First-principles data

DFT (PBEsol) predicts that orthorhombic CdHg₂Se₃ (Cmc2₁, no. 36) has a ΔE_f of -0.3 eV/atom.

r2SCAN meta-GGA predicts that TiPd2Cu (I4/mmm) has a ΔE_f of -0.5 eV/atom.

HISS gives rhombohedral IrPd (R3̄m, no. 166) a calculated band gap of 0.0 eV.

DFT (PBEsol) predicts that Rb3TaTeSePo2 (Cm) (remark: doubtful) has a total (electronic + ionic) dielectric constant of 9.

EAM (force field) gives rhombohedral Cu₄Mo (R3̄m, no. 166) (keeping the MoPd₄ lattice) (remark: without LO-TO splitting) a top zone-centre optical mode of 161 1/cm.

r2SCAN meta-GGA predicts that Pb3Sn2S3Se2 (R3m) has a V/N of 27 Å^3/atom.

r2SCAN meta-GGA gives cubic CoSbSn (F4̄3m, no. 216) a ΔE_f of 0.1 eV/atom.

DFT (PBEsol) gives CaYAgIn (F-43m) (remark: doubtful: two programs disagree under PBEsol) an electron-phonon coupling constant λ of 0.505.

r2SCAN meta-GGA predicts that rhombohedral Ba₂CsI₆Tl (R3, no. 146) has a V/N of 56 Å^3/atom.

r2SCAN meta-GGA predicts that rhombohedral Be₃S₂Se₂Zn (R3m, no. 160) has a unit-cell edge length a of 3.636 angstrom, a unit-cell parameter c of 35.89 angstrom, a D_calc of 3.812 g/cm3, an average nearest-neighbor distance of 2.174 angstrom, a shortest center-to-vertex distance in the Be coordination polyhedron of 2.097 angstrom and a distance from Be to its farthest first-shell neighbor of 2.234 angstrom.

vdW-DF3-opt2 gives Li3SbSe2S2 (Fmm2) an alloy formation enthalpy from the I4̄2m parent compounds Li₃SbS₄ and Li₃SbSe₄ of 2.424 meV atom⁻¹.

AM05 predicts that orthorhombic Ru₂Ta (Cmmm, no. 65) (remark: doubtful: it includes the strain energy of another functional's geometry) has a ΔE_f of -0.2 eV/atom.